formula	symmetry	case	method	remark	thermoelectric power (TEP) at 600 K with doping of 1e+18 per cubic centimetre [μV K⁻¹]	thermoelectric power (TEP) at 600 K with doping of 1e+19 per cubic centimetre [μV K⁻¹]	thermoelectric power (TEP) at 600 K with doping of 1e+20 per cubic centimetre [μV K⁻¹]	thermoelectric power (TEP) at 600 K with doping of 1e+21 per cubic centimetre [μV K⁻¹]
CaB4O6F2	P-1, no. 2	valence-band holes	HSE06 with spin–orbit coupling	The holes are so heavy that they may hop rather than move in bands, which the calculation assumes	822	624	425	222